DFT results

According to PET-OMAD-S (machine-learned potential), MoW (P4/mmm) (3 + 3 superlattice) has a shear modulus (Hill average) of 106.1 GPa, a Young's modulus (Hill average) of 282.4 GPa, a Poisson's ratio (Hill average) of 0.330, a longitudinal speed of sound in a polycrystal of 5.292 km/s, a transverse speed of sound in a polycrystal of 2.663 km/s and an elastic Debye temperature of 356.4 K.
According to DFT (PBEsol), HfMn2Co2Zn (P-4m2) (2 + 2 superlattice) has a longitudinal speed of sound in a polycrystal of 5.206 km/s, a transverse speed of sound in a polycrystal of 2.577 km/s and an elastic Debye temperature of 370.8 K.
According to rSCAN, alpha-MoB has a density of states within about 0.4 eV of the Fermi level of 0.337 states/eV per atom.
According to DFT (PBEsol), ordered GaP0.5As0.5 (Cm) has an electron effective mass of 0.16 electron masses.
According to r2SCAN meta-GGA, ordered Ba0.5Ca0.5ZnBiH (Pm) (1 + 1 superlattice) has an electron effective mass of 0.07 electron masses.
At the MEAM (force field) level, Ni2MnFe (Pmmm) (3 + 3 superlattice) shows a shear modulus (Hill average) of 65.40 GPa, a Young's modulus (Hill average) of 173.8 GPa, a Poisson's ratio (Hill average) of 0.329, a longitudinal speed of sound in a polycrystal of 5.602 km/s, a transverse speed of sound in a polycrystal of 2.830 km/s and an elastic Debye temperature of 417.3 K.
According to r²SCAN+D4, a free-standing 2D crystal of Po2Bi2S (two layers, parallel, Po over Bi) has an ionization energy of 5.0 eV.
According to MS2, Rb2AgCuTe2 (P-6m2) has a theoretical band gap of 0.5 eV.
At the r2SCAN meta-GGA level, InBiSe2 (R-3m) shows a volume of 29 Å³ per atom.
At the r2SCAN meta-GGA level, wolframite-type ScNbO4 (P2/c) shows a volume of 12 Å³ per atom.
According to r²SCAN+rVV10, a free-standing 2D crystal of Te2As2S (two layers, parallel, Te over S) has an electron affinity of 4.0 eV.
According to PET-OMat-S (machine-learned potential), ScInTeSe (Pm) (2 + 2 superlattice) has a volume of 31 Å³ per atom.